Computed values

| Formula | Symmetry | System | Method | Interlayer binding energy (HSE06+MBD-FI) [meV/Å²] |
|---|---|---|---|---|
| In2 Sc1 Se4 | R-3m | scheme: MBD-FI, parts: layers | HSE06+MBD-FI | 15.7 |
| Bi2 O1 Se2 | P4/nmm | scheme: MBD-FI, parts: layers | HSE06+MBD-FI (on r2SCAN+rVV10's structures) | 28.0 |